{"compound": "Si₀.₅Ge₀.₅ (100) (2×1) dimer-reconstructed surface, one H per dimer atom, with 19.6 extra O/nm²", "system": "recoil ejection of SiO from the surface, kick along the outward normal to the group SiO as a whole with ligands that it shared with its neighbours, which has 2 Si-O, 1 Si-Ge and 1 O-Si bonds to the surface and whose Si lies 4.75 Å below the highest atom, 1.22 nm² cell at 0 K", "method": "r2SCAN", "average Si-O bond length to the surface before the kick [angstrom]": 1.63, "d(Si–Ge) for the bond to the surface before the kick [angstrom]": 2.40, "d(O–Si) for the bond to the surface before the kick [angstrom]": 1.64, "d_Si–O (intragroup, before kick) [angstrom]": 1.62, "initial net Bader charge of the group [e]": 0.84, "pre-recoil average Bader net charge of the oxygen atoms bonded to it [e]": -1.63}
{"compound": "a-SiO₂ bearing 4.1 Si–CH₃ groups per nm²", "system": "recoil ejection of Si(CH3) from the surface, center-of-mass impulse on Si(CH₃) along the outward normal, with its Si atom 2.25 Å below the highest atom and 3 Si-O bonds to the substrate, cell area 1.45 nm², T = 0 K", "method": "r2SCAN", "remark": "a learned potential made the glass", "average Si-O bond length to the surface before the kick [angstrom]": 1.65, "d_Si–C (intragroup, before kick) [angstrom]": 1.85, "mean r(C-H) in the group before the kick [angstrom]": 1.09, "initial net Bader charge of the group [e]": 2.43, "pre-recoil Bader charge Q_B of the Si that receives the kick [e]": 3.09, "pre-recoil average Bader net charge of the oxygen atoms bonded to it [e]": -1.62}